First-principles data

HSE06 (partly with r²SCAN force constants) + T-matrix and Boltzmann transport run on bixbyite indium(III) oxide, Sn_In, In(S₆) site, q = +1, without phonon-carrier scattering, n_def = 1e20 cm⁻³ (remark: the same calculation in r2SCAN missed its lab check on dopants that give free carriers; the defect's scattering is probably a little low) finished: κph at 300 K for a 20 nm phonon-boundary scattering length = 3.75 W m⁻¹ K⁻¹, κph at 300 K for a 100 nm phonon-boundary scattering length = 6.19 W m⁻¹ K⁻¹, κph at 300 K for a 1000 nm phonon-boundary scattering length = 10.2 W m⁻¹ K⁻¹
r²SCAN + T-matrix and Boltzmann transport run on corundum-type gallium(III) oxide, Mo_Ga, charge state +3, free-carrier scattering neglected, defect concentration 1 × 10²⁰ cm⁻³, directionally averaged (remark: this method missed its lab check on dopants that give free carriers; the change in the bonds probably reaches beyond the atoms calculated) finished: lattice thermal conductivity κL at 300 K in the mass-only approximation for defect scattering = 16.1 W m⁻¹ K⁻¹
PBEsol (partly with r²SCAN force constants) + T-matrix and Boltzmann transport run on indium gallium zinc oxide [R3m], As_In, ordered model, q = 0, defect density 1e20 cm⁻³, orientational average (remark: the same calculation in r2SCAN missed its lab check; the real, disordered material conducts heat much less well) finished: lattice thermal conductivity κL at 300 K in the mass-only approximation for defect scattering = 22.7 W m⁻¹ K⁻¹, κL (300 K, defect IFC perturbation only) = 19.3 W m⁻¹ K⁻¹
PBEsol (partly with r²SCAN force constants) + T-matrix and Boltzmann transport run on rutile tin dioxide, Zn_Sn, charge state -2, free-carrier scattering neglected, defect concentration 1 × 10²⁰ cm⁻³, directionally averaged (remark: the same calculation in r2SCAN missed its lab check on dopants that give free carriers; the defect's scattering is probably a little low; the change in the bonds probably reaches beyond the atoms calculated) finished: κph at 300 K for a 20 nm phonon-boundary scattering length = 9.65 W m⁻¹ K⁻¹, κph at 300 K for a 100 nm phonon-boundary scattering length = 17.3 W m⁻¹ K⁻¹, κph at 300 K for a 1000 nm phonon-boundary scattering length = 26.2 W m⁻¹ K⁻¹
PBEsol (partly with r²SCAN force constants) + T-matrix and Boltzmann transport run on silicon, Te_Si, defects of charge +2, ignoring scattering from mobile carriers (remark: the same calculation in r2SCAN missed its lab check on dopants that give free carriers) finished: kL (300 K, defect conc. 1e17 cm⁻³) = 131 W m⁻¹ K⁻¹, κL at 300 K with 1 × 10¹⁸ defects/cm³ = 126 W m⁻¹ K⁻¹, κL at 300 K with 1 × 10¹⁹ defects/cm³ = 104 W m⁻¹ K⁻¹, κL at 300 K with 1 × 10²⁰ defects/cm³ = 59.1 W m⁻¹ K⁻¹
HSE06 (partly with r²SCAN force constants) + T-matrix and Boltzmann transport run on wurtzite BeO [P63mc], interstitial Li, charge +1, no free-carrier scattering, 1e20 defects/cm³ (remark: the same calculation in r2SCAN missed its lab check on dopants that give free carriers; the defect's scattering is probably a little low) finished: κL (⊥ c, 300 K) = 258 W m⁻¹ K⁻¹, c-axis lattice thermal conductivity κL at 300 K = 248 W m⁻¹ K⁻¹
PBEsol (partly with r²SCAN force constants) + T-matrix and Boltzmann transport run on zinc-blende GaAs [F-43m], Sb on As's site, neutral (remark: the same calculation in r2SCAN missed its lab check) finished: kL (300 K, defect conc. 1e17 cm⁻³) = 35.9 W m⁻¹ K⁻¹, κL at 300 K with 1 × 10¹⁸ defects/cm³ = 35.8 W m⁻¹ K⁻¹, κL at 300 K with 1 × 10¹⁹ defects/cm³ = 34.8 W m⁻¹ K⁻¹, κL at 300 K with 1 × 10²⁰ defects/cm³ = 29.1 W m⁻¹ K⁻¹, lattice thermal conductivity at 300 K for a defect concentration of 1 × 10²¹ cm⁻³ = 17.2 W m⁻¹ K⁻¹
PBEsol (partly with r²SCAN force constants) + T-matrix and Boltzmann transport run on diamond (carbon), Sc_C, defects of charge +1, ignoring scattering from mobile carriers (remark: the same calculation in r2SCAN missed its lab check on dopants that give free carriers; rough, as it's largely extrapolated to long waves; rough, as its electronic state depends on the k-points; rough, as it relaxed to another structure than r2SCAN's; that move may be an artifact of one k-point; rough, as its distortion may be an artifact of one k-point) finished: lattice thermal conductivity at 300 K for a defect concentration of 1 × 10²¹ cm⁻³ = 144 W m⁻¹ K⁻¹
HSE06 (partly with r²SCAN force constants) + T-matrix and Boltzmann transport run on c-boron phosphide, Sb_B, defects of charge +2 at 1 × 10²⁰ cm⁻³, no scattering by free electrons or holes (remark: the same calculation in r2SCAN missed its lab check on dopants that give free carriers; from a small supercell, whose images affect the defect strongly) finished: κph at 300 K for a 20 nm phonon-boundary scattering length = 27.2 W m⁻¹ K⁻¹, κph at 300 K for a 100 nm phonon-boundary scattering length = 59.4 W m⁻¹ K⁻¹, κph at 300 K for a 1000 nm phonon-boundary scattering length = 93.6 W m⁻¹ K⁻¹
HSE06 (partly with r²SCAN force constants) + T-matrix and Boltzmann transport run on cubic BAs [F-43m], O on As's site, charge -1, 2 unpaired electrons, O relaxed off the site, no free-carrier scattering (remark: the same calculation in r2SCAN missed its lab check on dopants that give free carriers; leaves out scattering by the defect's spin or reorientation; from a small supercell, whose images affect the defect strongly) finished: kL (300 K, defect conc. 1e17 cm⁻³) = 1570 W m⁻¹ K⁻¹, κL at 300 K with 1 × 10¹⁸ defects/cm³ = 1230 W m⁻¹ K⁻¹, κL at 300 K with 1 × 10¹⁹ defects/cm³ = 455 W m⁻¹ K⁻¹, κL at 300 K with 1 × 10²⁰ defects/cm³ = 120 W m⁻¹ K⁻¹, lattice thermal conductivity at 300 K for a defect concentration of 1 × 10²¹ cm⁻³ = 40.0 W m⁻¹ K⁻¹
PBEsol (partly with r²SCAN force constants) + T-matrix and Boltzmann transport run on aluminum nitride, vanadium substitutional on aluminum, neutral charge state, spin moment 2 μB, orientationally averaged (remark: the same calculation in r2SCAN missed its lab check; leaves out scattering by the defect's spin or reorientation) finished: kL (300 K, defect conc. 1e17 cm⁻³) = 312 W m⁻¹ K⁻¹, κL at 300 K with 1 × 10¹⁸ defects/cm³ = 307 W m⁻¹ K⁻¹, κL at 300 K with 1 × 10¹⁹ defects/cm³ = 272 W m⁻¹ K⁻¹, κL at 300 K with 1 × 10²⁰ defects/cm³ = 169 W m⁻¹ K⁻¹, lattice thermal conductivity at 300 K for a defect concentration of 1 × 10²¹ cm⁻³ = 67.7 W m⁻¹ K⁻¹
PBEsol (partly with r²SCAN force constants) + T-matrix and Boltzmann transport run on germanium, S_Ge, charge-neutral (remark: the same calculation in r2SCAN missed its lab check; rough, as its electronic state depends on the k-points; the host's gap nearly or wholly closes in this functional; the force constants are rough) finished: kL (300 K, defect conc. 1e17 cm⁻³) = 49.9 W m⁻¹ K⁻¹, κL at 300 K with 1 × 10¹⁸ defects/cm³ = 49.4 W m⁻¹ K⁻¹, κL at 300 K with 1 × 10¹⁹ defects/cm³ = 45.4 W m⁻¹ K⁻¹, κL at 300 K with 1 × 10²⁰ defects/cm³ = 30.2 W m⁻¹ K⁻¹, lattice thermal conductivity at 300 K for a defect concentration of 1 × 10²¹ cm⁻³ = 11.8 W m⁻¹ K⁻¹